DFT results

## KLiCdO2 in C2/m, #12
BLYP results
mean electron effective mass: 0.37 m_e

## CsHgInCl6 in P312, #149
OFR2 results
mean electron effective mass: 0.72 m_e

## Zn4Hf3SnO12 in P-1, #2
PBEsol results
mean electron effective mass: 0.30 m_e

## Ba2CdBi2 in Cmc2_1, #36
HSEsol results
mean electron effective mass: 0.06 m_e

## Sr3Lu4O9 in R32, #155
r²SCAN results
mean electron effective mass: 0.46 m_e

## HgZnSSe in Pm, #6
r2SCAN+SOC results
mean electron effective mass: 0.07 m_e

## CaAlSiO4F in C2/c
PBEsol results
mean electron effective mass: 0.47 m_e

## Pb4SnSSe4 in C2/m, #12
HISS results
remark: doubtful
mean electron effective mass: 0.15 m_e

## Fr2PoCl4Br2 in I4/mmm, #139
r²SCAN results
mean electron effective mass: 0.62 m_e

## Ti2Ni2AlBi in I-42d
HISS+SOC results
mean electron effective mass: 0.52 m_e

## InGa2Al2P5 in Cm, #8
r²SCAN results
remark: doubtful
mean electron effective mass: 0.36 m_e

## Cs2KIrF6 in Fm-3m, #225
r²SCAN results
mean electron effective mass: 1.83 m_e

## CaCu2GeS4 in I-42m, #121
PBEsol results
mean electron effective mass: 0.22 m_e

## CaCdPH in P6_3mc, #186
HISS results
mean electron effective mass: 0.44 m_e

## CaBiBS4 in C2/m, #12, sheet, 2-layer slab
rVV10 results
mean electron effective mass: 0.40 m_e

## IrAlF6 in R-3, #148
PBEsol results
mean electron effective mass: 3.23 m_e

## SnTeS4 in Pmn2_1, #31, sheet, 2-layer slab
rVV10 results
remark: doubtful
mean electron effective mass: 0.24 m_e

## Sr2CaP2O8 in R-3m, #166
PBEsol results
mean electron effective mass: 0.49 m_e

## WMoS4 in Pc, #7
HSE06+D3 results
remark: doubtful
mean electron effective mass: 0.62 m_e

## Ra4Mg4Sb3PH4 in P3m1, #156
HSE06 results
mean electron effective mass: 0.37 m_e

## Sb2S2Te in R3m, #160
HSE06+D3(BJ) results
remark: doubtful: the k-points may have missed a band edge, or a crossing of bands
mean electron effective mass: 1.70 m_e

## Al2BP2As in I-4m2, #119
PBEsol results
mean electron effective mass: 0.31 m_e

## ScSb5Se3Te6 in Cm, #8
r2SCAN+D3(BJ) results
mean electron effective mass: 0.24 m_e

## CoCl3 in C2/m, #12
r2SCAN+rVV10 results
mean electron effective mass: 2.05 m_e